[LDA] niobium(IV) selenide in R-3m: density of states within about 0.4 eV of the Fermi level = 0.545 states/eV per atom
[LDA] In4HgSeTeS in P2/m, 1 + 1 superlattice: density of states within about 0.4 eV of the Fermi level = 0.358 states/eV per atom
[PBEsol] ordered YSn0.5Ge0.5 in C2/m, 2 + 2 superlattice: density of states within about 0.4 eV of the Fermi level = 0.524 states/eV per atom, shear modulus (Hill average) = 47.34 GPa, Young's modulus (Hill average) = 118.2 GPa, Poisson's ratio (Hill average) = 0.248, longitudinal speed of sound in a polycrystal = 4.733 km/s, transverse speed of sound in a polycrystal = 2.739 km/s
[mBEEF] Pt2Mo-type VNi2 in Immm: density of states within about 0.4 eV of the Fermi level = 0.810 states/eV per atom
[optB88-vdW] CaCuAuSn2 in P2/m, 1 + 1 superlattice: density of states within about 0.4 eV of the Fermi level = 0.380 states/eV per atom
[LDA] ScInTe2 in P-3m1, 3 + 3 superlattice: density of states within about 0.4 eV of the Fermi level = 0.427 states/eV per atom
[PBEsol] Mo4C3 in R-3m: density of states within about 0.4 eV of the Fermi level = 0.570 states/eV per atom
[OFR2] Nb2W2C3 in C2/m: density of states within about 0.4 eV of the Fermi level = 0.387 states/eV per atom
[PBEsol+D3] Zn2Sn2PBi2Sb in P1: density of states within about 0.4 eV of the Fermi level = 0.093 states/eV per atom
[r²SCAN] Cr3Si-type Nb3Sb: density of states within about 0.4 eV of the Fermi level = 0.670 states/eV per atom
[EV93] Mn2Al4GaGe in P-6m2, 1 + 1 superlattice: density of states within about 0.4 eV of the Fermi level = 0.585 states/eV per atom, spin polarisation near the Fermi level = -37.82 %, largest spin moment on one atom = 1.709 μB
[v2-sregTM] TiCoPdIn in P4/nmm: density of states within about 0.4 eV of the Fermi level = 0.601 states/eV per atom, spin polarisation near the Fermi level = 18.17 %, largest spin moment on one atom = 0.810 μB
[SCAN+rVV10] Zr6FeSe2 in P-62m: density of states within about 0.4 eV of the Fermi level = 0.740 states/eV per atom
[HSE06] IrIn4 in Fmmm: density of states within about 0.4 eV of the Fermi level = 0.491 states/eV per atom
[HSE06] LiIr2Sn2 in Pmmn: density of states within about 0.4 eV of the Fermi level = 0.309 states/eV per atom
[rev-vdW-DF2] 1T-zirconium(IV) telluride in P-3m1: density of states within about 0.4 eV of the Fermi level = 0.355 states/eV per atom
[HSE06] Lu2NAs in R-3m: density of states within about 0.4 eV of the Fermi level = 0.111 states/eV per atom
[SOGGA] FePt4Pd3 in I4/mmm: density of states within about 0.4 eV of the Fermi level = 1.113 states/eV per atom, spin polarisation near the Fermi level = -12.78 %, largest spin moment on one atom = 3.212 μB
[HSE06] CuRuAl2 in P4/mmm, 3 + 3 superlattice: density of states within about 0.4 eV of the Fermi level = 0.257 states/eV per atom
[PBEsol] TaAlSi in P2_1/m, 4 + 4 superlattice: density of states within about 0.4 eV of the Fermi level = 0.372 states/eV per atom
[r²SCAN-L] Li2YAg in F-43m: density of states within about 0.4 eV of the Fermi level = 0.928 states/eV per atom
[LDA] TiSnSe2S2 in P2/m, 2 + 2 superlattice: density of states within about 0.4 eV of the Fermi level = 0.298 states/eV per atom
[OFR2] Zr3AlC in Pm-3m (remark: doubtful: the average over energy may be far from the value at the Fermi level itself, and can even change the other way): density of states within about 0.4 eV of the Fermi level = 0.505 states/eV per atom
[HSEsol] CoNiAlSi2 in P2/m, 1 + 1 superlattice: density of states within about 0.4 eV of the Fermi level = 0.176 states/eV per atom
[BLYP] MnRh in Pm-3m: density of states within about 0.4 eV of the Fermi level = 0.771 states/eV per atom, spin polarisation near the Fermi level = 68.00 %, largest spin moment on one atom = 3.374 μB; vs experiment: MnRh (tetragonal CuAu (L1_0) type, P4/mmm): ordered moment = 2.3 μB (for Mn, 77 K, neutron diffraction)
[HSE06] MnIrPt2 in P4/mmm (remark: not the ground state): density of states within about 0.4 eV of the Fermi level = 0.514 states/eV per atom, spin polarisation near the Fermi level = 20.89 %, largest spin moment on one atom = 4.212 μB
[AM05] Co6Al5Ge in Cmmm: density of states within about 0.4 eV of the Fermi level = 0.579 states/eV per atom, spin polarisation near the Fermi level = 13.75 %, largest spin moment on one atom = 0.245 μB
[LAK] SrCaAu2Bi2 in P3m1, 1 + 1 superlattice: density of states within about 0.4 eV of the Fermi level = 0.083 states/eV per atom
[r²SCAN-L] YSc2Pd3 in P4/mmm: density of states within about 0.4 eV of the Fermi level = 0.689 states/eV per atom
[r²SCAN] ordered Zr1.5Ti1.5Sn in P-3m1, 2 + 2 superlattice: density of states within about 0.4 eV of the Fermi level = 1.028 states/eV per atom
[r²SCAN] Sc4Ir2CoNi in R-3m, 2 + 2 superlattice: density of states within about 0.4 eV of the Fermi level = 0.485 states/eV per atom
[LDA] LaYRh2In4 in Amm2, 1 + 1 superlattice: density of states within about 0.4 eV of the Fermi level = 0.519 states/eV per atom